DFT results

Compound, Symmetry, Functional, Computed electronic band gap [eV]
P2Se2S, Cm, HSE06, 1.73